Crystal; Space group; Case; Theory; Remark; Result
Mg-Ga-Sn compound Mg4GaSn5; P4/mmm; (101) surface plane, 9.9 Å thick; WC; doubtful: it includes the strain energy of another functional's geometry; surface energy 0.7 J/m2
Zr2Ti2VC5 (zirconium titanium vanadium carbide); R-3m; neutral vacant Ti site, relative to the pure elements, supercell of 40 atoms; MACE-MPA-0 (machine-learned potential); -; formation energy 7.3 eV
Cs2BiF6 (cesium bismuth fluoride); P-3m1; (10-10) surface plane, 16.8 Å thick; r2SCAN; -; calculated band gap 0.0 eV
Nb3B4 (niobium boride); C2/m; Hf substitutional on Nb (7-fold site), 1-in-15 replacement; PBEsol; -; substitution energy -0.2 eV
Mg-Rh-Sn compound Mg5Rh6Sn; Cmmm; (010) surface plane, 6.6 Å thick; r2SCAN; -; surface energy 1.8 J/m2
Co14AgRh; Cm; -; PBEsol; -; magnetic moment 1.5 μB/atom
Fe-Co-Al compound FeCoAl2; -; (110) slab, about 8 Å thick, with platinum in place of the outermost cobalt; PBEsol; -; "density of states within about 0.2 eV of the Fermi level 0.861 states/eV per atom; spin polarisation near the Fermi level -35.93 %; largest spin moment on one atom 1.599 μB"
V-Pt compound VPt3; Pm-3m; (311) surface plane, 4.7 Å thick; PBEsol+DMFT; -; "largest lasting moment of a d shell in the paramagnet 0.585 μB; largest instantaneous moment of a d shell 1.968 μB; mass enhancement of the quasiparticles 1.312"
Sr-Cd-Zn compound SrCd6Zn4; P-6m2; -; PET-OMat-S (machine-learned potential); -; "shear modulus (Hill average) 15.20 GPa; Young's modulus (Hill average) 41.11 GPa; elastic constant C11 67.44 GPa; elastic constant C12 40.99 GPa; elastic constant C13 31.71 GPa; elastic constant C33 73.23 GPa"
Ba-Pt-Zn compound BaPtZn; P63/mmc; neutral vacant Pt site, relative to the pure elements, supercell of 36 atoms; PBEsol; -; formation energy 1.6 eV
Al2PAs; P1; S substitutional on As (site 4 of 4), 1-in-8 replacement; r2SCAN; -; "lattice constant a 3.924 Å; lattice constant b 6.820 Å; lattice constant c 13.42 Å; mean distance from the doped site to its 4 nearest neighbours 2.442 Å; change in volume per atom -0.789 %"
Zr3Se4Te2; -; ultrathin sheet; r2SCAN; -; ionization potential 5.3 eV
Ruddlesden-Popper Ba2ZrO4; I4/mmm; -; HSEsol; -; "calculated widest gap near the Fermi level 4.553 eV; calculated gap between filled and empty levels 4.553 eV"
Nb2SC MAX phase; P63/mmc; (11-20) surface, 4.9 Å film; PBEsol; -; density of states within about 0.2 eV of the Fermi level 0.496 states/eV per atom
LaLuRh5B4 (lanthanum lutetium rhodium boride); Fmm2; -; PBEsol; -; "longitudinal speed of sound in a polycrystal 5.701 km/s; transverse speed of sound in a polycrystal 3.020 km/s; elastic Debye temperature 422.2 K"
Hf-Zr compound HfZr2; P6/mmm; (11-20) surface plane, 9.9 Å thick; r2SCAN; -; density of states within about 0.2 eV of the Fermi level 1.292 states/eV per atom
CaPt3B; P-6m2; Ga substituting for B, 1 in 6; r2SCAN; -; "lattice constant a 5.465 Å; lattice constant c 3.090 Å; mean distance from the doped site to its 6 nearest neighbours 2.484 Å; change in volume per atom 3.233 %"
La-Pd-Ag compound LaPd4Ag2; I4/mmm; neutral antisite Ag on the Pd sublattice, relative to the pure elements, supercell of 28 atoms; r2SCAN; -; formation energy 0.3 eV
Fe-Sn compound Fe3Sn; P63/mmc; Si substitutional on Sn, 1-in-6 replacement; HSE06; -; "density of states within about 0.4 eV of the Fermi level 0.293 states/eV per atom; spin polarisation near the Fermi level -22.39 %"
Pd4Te; P-421c; (001) surface, 14.4 Å film; r²SCAN+SOC; doubtful: it includes the strain energy of another functional's geometry; surface energy 1.1 J/m2
TaIrGe (tantalum iridium germanide); F-43m; (110) surface plane, 12.6 Å thick; LDA; -; work function 4.9 eV
Al2Si2O7; P21/c; neutral vacant Al site, cell size N_atoms = 44; PBEsol; -; "net spin moment of the cell 3 μB; largest spin moment on one atom 0.601 μB"
Ir-Ag-Cu-Al compound IrAg2CuAl4; P3m1; -; PET-OMat-S (machine-learned potential); -; bulk modulus 115 GPa
HfZrS2Se2; Cm; ultrathin sheet, 3 ML; HSE06+D3; doubtful: the step to a band edge, which was taken from another method's bands, may not hold here; calculated band gap 1.4 eV
Co2Ni2InSb (cobalt nickel indium antimonide); P-6m2; neutral vacant In site, cell size N_atoms = 36; r2SCAN; "not the ground state; doubtful"; net spin moment of the cell 19.85 μB
Sc-Rh compound ScRh3; Pm-3m; -; HSE06; -; "density of states within about 0.2 eV of the Fermi level 0.619 states/eV per atom; mean Fermi velocity 5.471 10⁵ m/s"
Zr5Ti3N4 (zirconium titanium nitride); Pmm2; neutral H in an interstitial position, relative to the pure elements, supercell of 36 atoms; PBEsol; doubtful: a label or description may not fit the structure that was computed; formation energy -0.8 eV
Pd-Pt-Sn compound Pd3PtSn8; Pm-3m; -; PET-MAD-S 1.6 (machine-learned potential); -; bulk modulus 81 GPa
Fe2Mo; P63/mmc; -; r2SCAN; -; "density of states within about 0.4 eV of the Fermi level 0.800 states/eV per atom; spin polarisation near the Fermi level -5.97 %; largest spin moment on one atom 2.730 μB"
Nb2MoCN2; P3m1; Sb substituting for Nb (next to 3 C and 3 N), 1 in 8; SevenNet-l3i5 (machine-learned potential); -; substitution energy 3.5 eV
TaMo2CN2(11-20) surface; P-6m2; 4.3 Å thick; HSE06; -; work function 4.1 eV
TaNbMoMn; P4mm; (110) surface, 11.0 Å film; HSE06; -; calculated band gap 0.0 eV